Calculations on a 2D form of ordered InSe0.5S0.5 (space group P-3m1) (1 ML) with LDA (remark: doubtful) yield an ionization potential of 6.42 eV.
Calculations on a 2D form of 2H-WTe2 (space group P63/mmc) (N = 2 layers) with rev-vdW-DF2 yield an electron affinity of 3.85 eV.